1. Ti-V compound TiV [#221]: r2SCAN-L (remark: not the ground state; doubtful) mean atomic volume 15.2 Å3/atom
2. lithium barium titanium oxide Li₂BaTiO₄ [#121], [001] axis strained uniaxially by +0.75%: DFT-PBEsol mean atomic volume 13.1 Å3/atom
3. Al₃GaN₂As₂ [#35]: N12 DOS within ~0.2 eV of E_F 0.182 states/eV per atom
4. hafnium zirconium selenide Hf₂ZrSe₆ [#8]: evGW0@PBEsol calculated energy band gap 1.26 eV